Simulation summary

Compound & Symmetry & Method & Calculated E$_{g}$ [eV] \\
\hline
TlPo & Fm-3m, #225 & r2SCAN+rVV10 & 0.0 \\